DFT results

[PBE] CaEu (P-6m2): lowest optical phonon frequency at Γ (imaginary shown as negative) = 59.17 cm^-1
[SevenNet-0 (machine-learned potential)] Mg2AgCuAs2 (P-4m2): lowest optical phonon frequency at Γ (imaginary shown as negative) = 49.16 cm^-1